Q: What does ωB97M-V/SMD//B3LYP-D4 with no outer waters and a literature proton hydration energy give for the aqueous-phase reaction Fe(OH)$_{3}$(H$_{2}$O)$_{3}$ → Fe(OH)$_{4}$⁻ + 2 H$_{2}$O + H⁺ (remark: this method missed its lab check; the method's mean absolute error on like measurements is 4.1 log units)?
A: The ionisation constant pKa at 25 °C is 0.9 and the standard Gibbs free energy of reaction at 25 °C is 5.4 kJ mol⁻¹.